Simulation summary

Q: What does r2SCAN+rVV10 give for the etch step (*Si)2SiBr2 → the surface without it + SiBr2(g) (SiBr2 leaving; once the site has reacted with 1 Br2) on Si(100)-(2×1), with one Br on each dimer atom (1.18 nm² cell) (remark: this method missed its lab check on desorption; includes the strain of a crowded layer; one ligand starts as a bridge to another atom; other bonds change too)?
A: The product desorption energy is 0.41 eV.

Q: What does r2SCAN+rVV10 give for the reaction O-Ga(NMe2)2* + H → O-Ga(NMe2)(NMeCH2)* + H2 (hydrogen abstraction by a radical; following O-H* + Ga(NMe2)3 → O-Ga(NMe2)2* + HNMe2; the grafted Ga is bonded to one O and one OH of the surface) on hydroxylated (101) surface of α-cristobalite SiO2, 4.9 OH nm⁻², all single silanols (1.63 nm² simulation cell) (remark: not checked against measurements; includes a rearrangement after desorption)?
A: The desorption energy of the gaseous product is -0.09 eV.